First-principles data

a-InGaZnO4 (low density, 5.24 g/cc), O atom (bonded to 1 In, 1 Ga and 1 Zn; 3.54 Å from the defect) at an O vacancy holding one H (charge -1; as H on metal; the missing O was bonded to 2 Ga and 2 Zn; nearest metals Ga at 1.8 Å, Zn at 2.5 Å, Ga at 2.9 Å, In at 3.3 Å and Zn at 3.5 Å) by r²SCAN (remark: not checked against measurements; a learned potential made the glass; it may ionize in a larger cell; metals trap two of the electrons, and in HSE06 such forms are almost never as stable as charge +1; includes a lasting rearrangement of the glass; without the cell's charged background, about 0.2 eV higher per unit of positive charge; with the core hole its sign may differ) → initial-state contribution to the O 1s binding energy shift from the average over O atoms in the defect-free film -0.31 eV, initial-state O 1s core-level binding energy shift relative to the same atom in the defect-free structure -0.02 eV